Simulation summary

With OFR2, we obtain for tetragonal CaCrRh2 (P4/mmm, tetragonal) (12 GPa) a calculated bandgap energy of 0.00 eV.
Calculations on triclinic KNbI5Cl (P1, triclinic) with M05-2X yield a calculated lowest direct bandgap of 3.829 eV.
Calculations on orthorhombic SnPtSe4 (Imma, orthorhombic) with PET-OMat-S (machine-learned potential) yield an incompressibility of 35 GPa.
Calculations on orthorhombic Co2Cu4AgPt (Pmm2, orthorhombic) with EAM (force field) (remark: without LO-TO splitting) yield a highest optical phonon frequency at Γ of 266 cm-1.